[r2SCAN] monoclinic tridymite (SiO2) (Cc, No. 9): formation enthalpy = -3.01 eV per atom [experimental value: SiO2 (α-quartz, P3121): formation enthalpy = -217.5 kcal/mol (rotating-bomb calorimetry)]
[HSE06] VZnP2O7 (P-1, No. 2): maximum absolute local magnetic moment on V (atomic-sphere integration) = 2.25 μ_B
[r2SCAN+U+rVV10] CoBiRbCl6 (C2, No. 5): energy above hull (E_hull) = 40 meV per atom, density = 3.40 g/cm3, formation enthalpy with spin-orbit coupling = -1.311 eV per atom
[r2SCAN] Pt7Sr2O18 (P-1, No. 2): average volume per atom = 11.7 Å³/atom
[r2SCAN+U shifted to the HSE06 gap] BaNi2(AsO4)2 (R-3): RI (long-wavelength limit) = 1.83, electronic contribution to the dielectric constant = 3.36, n(589 nm) = 1.86, birefringence in the long-wavelength limit = 0.022, double refraction for 589 nm light = 0.025, Abbe number (νd) = 43
[r2SCAN] AuPt2Sc3 (P4/mmm, No. 123): spectral position of the reflectivity minimum = 450 nm, reflectance at the dip minimum = 16 %
[r2SCAN] PtPdMg (P6_3/mmc, No. 194): reflectivity (450 nm) = 55 %, reflectivity (550 nm) = 58 %, reflectivity (633 nm) = 56 %, reflectivity (650 nm) = 56 %
[r2SCAN] PdSr2Ge2 (C2/m, No. 12): 4d-projected electron count per Pd site in the occupied bands = 9.5, occupied Pd 4d band centre relative to EF = -2.98 eV, 4s-projected electron count per Ge site in the occupied bands = 1.6, occupied Ge 4s band centre relative to EF = -8.19 eV, 4p-projected electron count per Ge site in the occupied bands = 3.4, occupied Ge 4p band centre relative to EF = -2.00 eV
[r2SCAN+rVV10] ThSbNSe2 (P4/nmm, No. 129): average volume per atom = 23.8 Å³/atom
[r2SCAN] GaRu6Zr5 (Immm, No. 71): 4d-projected electron count per Zr site in the occupied bands = 2.9, occupied Zr 4d band centre relative to EF = -2.79 eV, 4d-projected electron count per Ru site in the occupied bands = 7.4, occupied Ru 4d band centre relative to EF = -2.46 eV, 4s-projected electron count per Ga site in the occupied bands = 1.1, occupied Ga 4s band centre relative to EF = -7.13 eV
[r2SCAN] Si2BAs (I-42d, No. 122): mean net atomic charge of Si from Bader analysis = 1.75 e, mean net atomic charge of B from Bader analysis = -2.08 e, mean net atomic charge of As from Bader analysis = -1.43 e
[r2SCAN] SrRu2Ge2B (P4/mmm): elastic stiffness C11 = 330 GPa, elastic stiffness C12 = 97.7 GPa, elastic stiffness C13 = 49.5 GPa, elastic stiffness C33 = 178 GPa, elastic stiffness C44 = 69.0 GPa, elastic stiffness C66 = 115 GPa
[r2SCAN] MnPd4Cu3 (P4/mmm) (remark: metallic, and in good metals electrons carry most of the heat): bulk/shear modulus ratio = 3.21, vl = 4.75 km/s, speed of sound (transverse waves) = 2.23 km/s, mean sound velocity vm = 2.51 km/s, θD = 313 K, amorphous limit of the lattice thermal conductivity = 0.90 W/(m K)
[r2SCAN+rVV10] HoSmCl3 (C2/m, No. 12): density of states effective mass for electrons = 4.0 m_0, effective density of states for electrons at T = 300 K = 2e+20 cm⁻³, splitting between the lowest and second-lowest conduction bands = 0.05 eV, hole effective mass mh* = 2.2 m_0, valence band DOS mass = 5.3 m_0, effective density of states in the valence band at 300 K = 3.1e+20 cm⁻³
[r2SCAN] Zn3Au6Cu (P2_1/m, No. 11): formation enthalpy = -0.15 eV per atom
[r2SCAN+U] U2Ce4O11 (C2, No. 5): formation enthalpy = -3.75 eV per atom
[r2SCAN] SnIn2Pd8 (Immm, No. 71): 4d-projected local density of states at the Fermi level per eV per palladium atom = 0.22, 5s-projected local density of states at the Fermi level per eV per indium atom = 0.080, 5p-projected local density of states at the Fermi level per eV per indium atom = 0.33, 5s-projected local density of states at the Fermi level per eV per tin atom = 0.083, 5p-projected local density of states at the Fermi level per eV per tin atom = 0.32
[r2SCAN+rVV10] Bi2ZnSr2 (Cmc2_1, No. 36): conduction-band effective mass = 0.08 m_0
[r2SCAN] Al6MoZr (P4/mmm, No. 123): magnitude of the Mo quadrupole coupling constant = 7.77 MHz, position of the highest-frequency peak in the molybdenum NQR spectrum = 2.33 MHz
[r2SCAN] IrScAs (P-62m, No. 189): ε2 at 0.5 eV excluding the intraband (Drude) term = 28, ε2 at 0.75 eV excluding the intraband (Drude) term = 38, ε2 at 1 eV excluding the intraband (Drude) term = 21, ε2 at 1.25 eV excluding the intraband (Drude) term = 18, ε2 at 1.5 eV excluding the intraband (Drude) term = 18, ε2 at 2 eV excluding the intraband (Drude) term = 16
[r2SCAN+rVV10] K6Br3Cl2F (C2/m, No. 12): average volume per atom = 30.3 Å³/atom
[r2SCAN] CuNiLa (Pmma, No. 51): L* = 80, color coordinate a* = 2, b* value = 3, CIELAB chroma C* = 3
[r2SCAN] Au2IrSc3 (P4/mmm, No. 123) (remark: elastically unstable): elastic stiffness C11 = 133 GPa, elastic stiffness C12 = 156 GPa, elastic stiffness C13 = 114 GPa, elastic stiffness C33 = 175 GPa, elastic stiffness C44 = 60.8 GPa, elastic stiffness C66 = 53.6 GPa
[r2SCAN] ScZrFe2Si2C (Cm): normalized volume derivative of the magnetic moment, (V/M)(dM/dV) = 19.7, hydrostatic bulk modulus = 122 GPa